Calculated properties

the gas-phase dissociation Sn(allyl)Cl3 → Sn(allyl)Cl2 + Cl was studied in ωB97M-V//ωB97X-D3(BJ) (remark: not checked against measurements), where its bond dissociation energy at 0 K equals 3.64 eV. vapor-phase CoH(CO)₃ splitting into neutral CoH(CO)₂ and CO fragments was studied in CCSD(T)//ωB97X-D3(BJ) (remark: not checked against measurements; some of this molecule's thresholds have a large triples correction), where its bond dissociation energy at 0 K equals 1.91 eV. the gas-phase dissociation SiMe3(iBu) → SiMe3 + iBu was studied in r2SCAN-D4//ωB97X-D3(BJ) (remark: not checked against measurements), where its bond dissociation energy at 0 K equals 3.43 eV. Within r2SCAN-D4//ωB97X-D3(BJ), cleavage of the VCl₂(SH)–Cl bond in gas-phase VCl₃(SH) (remark: not checked against measurements) is found to have a bond dissociation energy at 0 K of 3.58 eV. the gas-phase dissociation MnBr(CO)5 → Mn(CO)5 + Br was studied in B2GP-PLYP-D3(BJ)//ωB97X-D3(BJ) (remark: not checked against measurements), where its bond dissociation energy at 0 K equals 2.12 eV. Within B2GP-PLYP-D3(BJ)//ωB97X-D3(BJ), cleavage of the Ga(NH₂)–Cl bond in gas-phase GaCl(NH₂) (remark: not checked against measurements) is found to have a bond dissociation energy at 0 K of 2.43 eV. cleavage of the AlF₂–Cl bond in gas-phase AlF₂Cl was studied in r2SCAN-D4//ωB97X-D3(BJ) (remark: not checked against measurements), where its bond dissociation energy at 0 K equals 4.90 eV. Within PBE0-D3(BJ)//ωB97X-D3(BJ), the gas-phase dissociation EtPO3H2 → CH3CHP(O)(OH)2 + H (parent molecule: ethylphosphonic acid) (remark: not checked against measurements) is found to have a bond dissociation energy at 0 K of 4.04 eV. Within r2SCAN-D4//ωB97X-D3(BJ), the gas-phase dissociation ReH3 → ReH2 + H (remark: not checked against measurements; a ground state's spin is unsure) is found to have a bond dissociation energy at 0 K of 2.72 eV. the gas-phase dissociation Rh(CO)(PH3) → Rh(CO) + PH3 was studied in r2SCAN-D4//ωB97X-D3(BJ) (remark: not checked against measurements), where its bond dissociation energy at 0 K equals 1.51 eV. Within PBE0-D3(BJ)//ωB97X-D3(BJ), cleavage of the CHClI–Cl bond in gas-phase CHCl₂I (remark: not checked against measurements) is found to have a bond dissociation energy at 0 K of 3.06 eV. Within B2GP-PLYP-D3(BJ)//ωB97X-D3(BJ), vapor-phase Co(PF₃)₂ splitting into neutral Co(PF₃) and PF₃ fragments (remark: not checked against measurements; the double hybrid and the other functionals disagree; spin-contaminated; an electronic state is unsure) is found to have a bond dissociation energy at 0 K of 0.09 eV. cleavage of the Mn(CO)₃–I bond in gas-phase MnI(CO)₃ was studied in PBE0-D3(BJ)//ωB97X-D3(BJ) (remark: not checked against measurements; the double hybrid and the other functionals disagree; a ground state's spin is unsure), where its bond dissociation energy at 0 K equals 2.72 eV. cleavage of the IrI₃–I bond in gas-phase IrI₄ was studied in B2GP-PLYP-D3(BJ)//ωB97X-D3(BJ) (remark: not checked against measurements; a ground state's spin is unsure), where its bond dissociation energy at 0 K equals 2.13 eV. Within B2GP-PLYP-D3(BJ)//ωB97X-D3(BJ), the gas-phase dissociation GaMe2Ph → GaMePh + CH3 (remark: not checked against measurements) is found to have a bond dissociation energy at 0 K of 3.23 eV. Within CCSD(T)//ωB97X-D3(BJ), the gas-phase dissociation SiCl2(PMe3) → SiCl(PMe3) + Cl (remark: not checked against measurements) is found to have a bond dissociation energy at 0 K of 4.19 eV. Within B2GP-PLYP-D3(BJ)//ωB97X-D3(BJ), the gas-phase dissociation Sn(OMe)3 → Sn(OMe)2 + OCH3 (remark: not checked against measurements) is found to have a bond dissociation energy at 0 K of 1.14 eV. cleavage of the CF–Br bond in gas-phase CFBr was studied in r2SCAN-D4//ωB97X-D3(BJ) (remark: not checked against measurements), where its bond dissociation energy at 0 K equals 2.84 eV. Within PBE0-D3(BJ)//ωB97X-D3(BJ), cleavage of the PdF–F bond in gas-phase PdF₂ (remark: not checked against measurements; a ground state's spin is unsure) is found to have a bond dissociation energy at 0 K of 3.07 eV. Within r2SCAN-D4//ωB97X-D3(BJ), the gas-phase dissociation GaMe(NMe2)2 → Ga(NMe2)2 + CH3 (remark: not checked against measurements) is found to have a bond dissociation energy at 0 K of 2.98 eV. cleavage of the LaCl–O bond in gas-phase LaOCl was studied in r2SCAN-D4//ωB97X-D3(BJ) (remark: not checked against measurements; a ground state's spin is unsure), where its bond dissociation energy at 0 K equals 7.64 eV. the gas-phase dissociation ZnMe(NCO) → ZnMe + NCO was studied in B2GP-PLYP-D3(BJ)//ωB97X-D3(BJ) (remark: not checked against measurements), where its bond dissociation energy at 0 K equals 4.71 eV. RuS → Ru + S (gas phase) was studied in PBE0-D3(BJ)//ωB97X-D3(BJ) (remark: not checked against measurements; an atom's spin-orbit lowering may be too small), where its bond dissociation energy at 0 K equals 4.01 eV. the gas-phase dissociation SiMe3(NHSiMe3) → SiMe3 + NHSiMe3 was studied in B2GP-PLYP-D3(BJ)//ωB97X-D3(BJ) (remark: not checked against measurements), where its bond dissociation energy at 0 K equals 4.96 eV. Within r2SCAN-D4//ωB97X-D3(BJ), the gas-phase dissociation MoCl(OMe) → MoCl + OCH3 (remark: not checked against measurements) is found to have a bond dissociation energy at 0 K of 3.46 eV. the gas-phase dissociation AlMe2(NH2) → AlMe2 + NH2 was studied in B2GP-PLYP-D3(BJ)//ωB97X-D3(BJ) (remark: not checked against measurements), where its bond dissociation energy at 0 K equals 4.65 eV. the dissociation of gaseous CF₂=CH into CF₂C and H (parent molecule: 2,2-difluorovinyl radical) was studied in ωB97M-V//ωB97X-D3(BJ) (remark: not checked against measurements), where its bond dissociation energy at 0 K equals 4.28 eV. the gas-phase dissociation PdMe2 → PdMe + CH3 was studied in r2SCAN-D4//ωB97X-D3(BJ) (remark: not checked against measurements), where its bond dissociation energy at 0 K equals 2.21 eV. Within B2GP-PLYP-D3(BJ)//ωB97X-D3(BJ), the gas-phase dissociation BMe3(AsH3) → BMe2(AsH3) + CH3 (remark: not checked against measurements) is found to have a bond dissociation energy at 0 K of 3.91 eV. the gas-phase dissociation Y(tBu)Cl2 → YCl2 + tBu was studied in B2GP-PLYP-D3(BJ)//ωB97X-D3(BJ) (remark: not checked against measurements), where its bond dissociation energy at 0 K equals 2.48 eV. cleavage of the Mo(CO)₃–H bond in gas-phase MoH(CO)₃ was studied in PBE0-D3(BJ)//ωB97X-D3(BJ) (remark: not checked against measurements), where its bond dissociation energy at 0 K equals 1.66 eV. Within PBE0-D3(BJ)//ωB97X-D3(BJ), the gas-phase dissociation BMe(OH)2 → B(OH)2 + CH3 (remark: not checked against measurements) is found to have a bond dissociation energy at 0 K of 4.37 eV.